DFT results

* a-In₂O₃-ZnO (38.9 mol% In₂O₃, balance ZnO): r2SCAN+rVV10 (remark: a learned potential made the glass) electronic dielectric constant 4.51, static dielectric constant ε0 14.6
* a-Mg₀.₅Si₀.₄Ta₀.₁O₀.₈₆N₀.₄₆: hybrid DFT (HSE06) (remark: a learned potential made the glass) theoretical band gap Eg including band-tail states 4.019 eV